First-principles data

* V2AlNa2KO8 (#164): r2SCAN density 3.23 g/cm³, energy above competing phases -5 meV/atom, cohesive energy 5.39 eV/atom
* lithium zinc chloride (#227): r2SCAN density 2.67 g/cm³, energy above competing phases -4 meV/atom, cohesive energy 3.18 eV/atom
* WRb3O4F (#140): r2SCAN density 4.79 g/cm³, energy above competing phases 4 meV/atom, cohesive energy 4.97 eV/atom
* Sr2SbI (#166): r2SCAN+rVV10 density 4.46 g/cm³, energy above competing phases 9 meV/atom, cohesive energy 3.59 eV/atom
* LaI2 (C2/m): r2SCAN+rVV10 density 5.28 g/cm³, energy above competing phases 37 meV/atom, cohesive energy 4.00 eV/atom
* 2H-SnS2 (P-3m1): rev-vdW-DF2 density 4.38 g/cm³, energy above competing phases -35 meV/atom [experimental value: density = 4.49 g/cm³]
* barium cadmium antimonide BaCd2Sb2 (#164): r2SCAN+rVV10 density 6.26 g/cm³, energy above competing phases -58 meV/atom, cohesive energy 2.78 eV/atom
* mercury tungsten telluride HgW2Te4 (#6): vdW-DF3-opt2 density 9.12 g/cm³, energy above competing phases 40 meV/atom, states at Fermi level 0.13 per eV per atom
* rubidium copper silicide RbCu2Si (#65): r2SCAN+rVV10 density 4.33 g/cm³, energy above competing phases 68 meV/atom, cohesive energy 3.50 eV/atom, states at Fermi level 0.43 per eV per atom
* thallium vanadium sulfide TlV6S8 (#147), no spin: r2SCAN density 5.34 g/cm³, cohesive energy 4.67 eV/atom, states at Fermi level 0.303 per eV per atom
* Th3Sn2 (P4/mbm): PBE density 10.14 g/cm³, energy above competing phases -1 meV/atom, cohesive energy 5.57 eV/atom, states at Fermi level 0.95 per eV per atom
* double perovskite ReBa2LiO6 (#225): r2SCAN+rVV10 density 7.10 g/cm³, energy above competing phases -99 meV/atom, cohesive energy 5.77 eV/atom
* tetragonal SrTiO3 (I4/mcm): r2SCAN+rVV10 density 5.15 g/cm³, energy above competing phases -53 meV/atom, cohesive energy 6.61 eV/atom [experimental value: SrTiO3 (Pm-3m): density = 5.122 g/cm³ (293 K)]
* alpha-iron disilicide: r2SCAN density 5.06 g/cm³, energy above competing phases 71 meV/atom, cohesive energy 4.88 eV/atom, states at Fermi level 0.30 per eV per atom [experimental value: density = 4.75 g/cm³ (tetragonal)]
* cotunnite-type calcium dihydride: r2SCAN density 1.98 g/cm³, energy above competing phases -350 meV/atom, cohesive energy 2.92 eV/atom [experimental value: density = 1.9 g/cm³ (298 K), cohesive energy = 2.75 eV per atom]
* NaPdH (P4/mmm): r2SCAN density 5.24 g/cm³, energy above competing phases 44 meV/atom, cohesive energy 2.73 eV/atom, states at Fermi level 0.13 per eV per atom
* scheelite-type AgTcO4 (I41/a): r2SCAN density 5.52 g/cm³, energy above competing phases -154 meV/atom, cohesive energy 4.64 eV/atom
* indium antimonate (#13): r2SCAN+rVV10 density 6.95 g/cm³, energy above competing phases 8 meV/atom, cohesive energy 4.59 eV/atom [experimental value: InSbO4 (tetragonal, P42/mnm): density = 6.89 g/cm³ (calculated from lattice parameters)]
* Sc3CaCO3 (#123): r2SCAN density 4.03 g/cm³, cohesive energy 6.44 eV/atom, states at Fermi level 0.19 per eV per atom
* yttrium rhodium silicide YRh2Si2 (#139): PBEsol density 7.30 g/cm³, states at Fermi level 0.45 per eV per atom
* intermetallic CaTc4Al8 (#139): r2SCAN density 5.11 g/cm³, energy above competing phases 72 meV/atom, cohesive energy 4.71 eV/atom, states at Fermi level 0.47 per eV per atom
* lanthanum nickel boride La3Ni7B2 (#166): r2SCAN density 8.31 g/cm³, energy above competing phases 43 meV/atom, cohesive energy 5.09 eV/atom, states at Fermi level 0.69 per eV per atom
* MnP-type tungsten monophosphide, no spin: r2SCAN density 12.27 g/cm³, cohesive energy 6.07 eV/atom, states at Fermi level 0.37 per eV per atom [experimental value: WP (MnP type, Pnma): density = 12.06 g/cm³ (direct density measurement)]
* caesium silver antimony chloride double perovskite (#225): r2SCAN+rVV10 density 3.93 g/cm³, energy above competing phases -14 meV/atom, cohesive energy 3.13 eV/atom